LDA on r²SCAN+rVV10 geometries predicts that a short-circuited Ru(0001)/ZrO2(111)/Ru(0001) capacitor with a polar Pca2_1 film (6 cation planes thick, hcp Ru strained to fit the film, abrupt single-domain model, polarization counted from cubic fluorite, with 1/2 O added for each outermost cation at its top interface) (remark: not checked against measurements) has a Φ_Bn(P↑) − Φ_Bn(P↓), averaged over both interfaces of -0.04 eV and an energy of the up-polarized state relative to the down-polarized state of -0.54 J/m2.
RPBE on r²SCAN+rVV10 geometries gives a parallel-plate capacitor of wurtzite-type Al0.67Sc0.33N(0001) with both Pt(111) plates grounded (8 cation planes thick, ordered alloy with zigzag chains of the rarer cation, fcc Pt strained to fit the film, abrupt single-domain model, with W in place of the metal of the electrode's first plane at its top interface) (remark: not checked against measurements; an electrode reconstructed) a Φ_Bn(P↑) − Φ_Bn(P↓), averaged over both interfaces of 0.17 eV and an energy of the up-polarized state relative to the down-polarized state of 2.08 J/m2.
PBEsol on r²SCAN+rVV10 geometries gives a shorted capacitor of wurtzite Al0.67Sc0.33N (0001) between a platinum (111) bottom electrode and a gold (111) top electrode (8 cation planes thick, ordered alloy with zigzag chains of the rarer cation, fcc Pt and fcc Au strained to fit the film, abrupt single-domain model) (remark: not checked against measurements) a Φ_Bn(P↑) − Φ_Bn(P↓), averaged over both interfaces of -0.54 eV and an energy of the up-polarized state relative to the down-polarized state of -0.21 J/m2.
r²SCAN+rVV10 gives a slab of Pca2_1 Hf0.5Zr0.5O2(111) in contact on both sides with the (111) surface of short-circuited rhodium electrodes (6 cation planes thick, ordered alloy, fcc Rh strained to fit the film, abrupt single-domain model, polarization counted from cubic fluorite, with 1 O removed for each outermost cation at its top interface) (remark: not checked against measurements) a Φ_Bn(P↑) − Φ_Bn(P↓), averaged over both interfaces of -0.25 eV, an energy of the up-polarized state relative to the down-polarized state of 0.35 J/m2 and a top-electrode voltage that equalises the energies of the two polarisation states (to first order) of -0.57 V.